Relaxed structures from a DFT study of the recoil ejection of AlF from the surface of fluorinated α-Al2O3(0001), with 15.3 bridging F per nm², then modified (O replaced by 2 F: 2.2 per nm²)

They can include metastable forms, forms that only their symmetry keeps from distorting, and reference structures, such as a clean host or a free molecule. Many lattices were held, and may come from another functional. Learned potentials proposed many of the starting structures, and made any amorphous part.

A slab (42 Al, 48 F and 39 O atoms), relaxed in r2SCAN with the first 28 atoms held:
129
Lattice="12.5758 0 0 -6.2879 10.891 0 0 0 22.9" pbc="T T F"
F 10.91 0.639 2
F 1.387 1.123 2.001
F 3.873 1.349 2.001
F 6.419 2.195 2.001
F 9.472 2.679 2
F -0.618 2.905 2
F 1.928 3.751 2
F 4.981 4.235 2
F 7.466 4.461 2
F -2.563 5.307 2
F 0.489 5.791 2
F 2.975 6.017 2
F 5.521 6.863 2
F -4.002 7.347 2
F -1.516 7.573 2
F 1.03 8.419 2.001
F 4.082 8.903 2
F 6.568 9.129 2
F -3.462 9.975 2
F -0.409 10.459 2
F 2.077 10.684 2
Al 5.391 1.038 2.824
Al 0.899 2.593 2.824
Al 8.984 4.149 2.824
Al 4.492 5.705 2.824
Al 0.001 7.261 2.824
Al -4.491 8.817 2.824
Al 3.594 10.373 2.824
Al 2.705 0.518 3.145
Al 10.773 2.088 3.135
Al 1.789 5.175 3.139
Al 0.893 9.858 3.145
Al 6.299 3.65 3.161
Al -2.707 6.733 3.156
Al 5.41 8.282 3.168
O 7.889 3.154 4.021
O -3.077 8.361 4.027
O 4.285 0.082 4.063
O 6.782 0.548 4.063
O 9.614 0.918 4.067
O -0.224 1.646 4.059
O 2.282 2.111 4.072
O 5.117 2.483 4.069
O 10.381 3.658 4.062
O 0.619 4.033 4.071
O 3.365 4.748 4.071
O 5.866 5.243 4.073
O 8.717 5.584 4.063
O -1.11 6.301 4.072
O 1.371 6.753 4.057
O 4.189 7.168 4.076
O 6.973 7.864 4.102
O -0.259 8.7 4.07
O 2.495 9.408 4.073
O 4.99 9.888 4.103
O -4.769 10.265 4.064
Al 0.02 0.051 4.843
Al 2.633 7.746 4.831
Al 8.072 1.568 4.882
Al 3.601 3.109 4.889
Al -0.91 4.668 4.892
Al -1.779 9.341 4.885
Al 7.24 6.193 5.089
Al 5.402 1.046 5.429
Al 0.903 2.607 5.436
Al 8.984 4.134 5.411
Al 4.482 5.687 5.382
Al -0.037 7.255 5.442
Al -4.416 8.766 5.367
Al 3.59 10.432 5.379
O 7.474 4.692 6.139
O 8.374 0.098 6.234
O 1.091 0.943 6.239
O 3.876 1.676 6.239
O 6.713 2.034 6.24
O 9.222 2.485 6.23
O 4.703 4.095 6.249
F 5.739 6.648 6.154
O 8.322 7.229 6.182
O -1.536 7.894 6.246
O 1.338 8.248 6.231
F 3.753 8.793 6.225
F 6.652 9.485 6.206
O -3.184 9.827 6.222
O -0.678 10.294 6.236
O 11.209 0.403 6.282
O -0.619 3.214 6.256
O 2.21 3.6 6.252
O -2.297 5.134 6.252
O 0.215 5.63 6.255
O 3.015 6.381 6.273
Al 2.708 0.514 7.147
Al 6.356 3.737 7.133
Al 0.899 9.857 7.149
Al 10.784 2.074 7.184
Al 1.785 5.175 7.181
Al -2.867 6.711 7.181
Al 8.08 1.571 7.476
Al 3.632 3.118 7.486
Al -0.933 4.693 7.492
Al 2.714 7.752 7.499
Al -1.802 9.296 7.475
Al 6.263 10.851 7.516
F 7.073 0.391 8.307
F 9.6 1.228 8.308
F -0.494 1.434 8.333
F 2.587 1.946 8.303
F 5.157 2.843 8.296
F 7.625 3.049 8.308
F -1.921 3.497 8.328
F 0.592 4.373 8.325
F 3.101 4.58 8.323
F -1.466 6.143 8.313
F 1.668 6.622 8.326
F -2.853 8.178 8.323
F -0.261 9.011 8.297
F 2.259 9.259 8.266
F -4.768 10.539 8.275
F -2.281 10.783 8.298
F 6.184 5.099 8.364
F 8.624 5.894 8.394
F 4.124 7.542 8.542
F 5.402 9.662 8.479
F 7.006 7.777 8.942
Al 7.197 6.023 9.454
Al 5.387 8.211 9.595
F 5.643 6.583 10.29
F 7.896 5.403 10.806
F 5.003 9.071 10.938
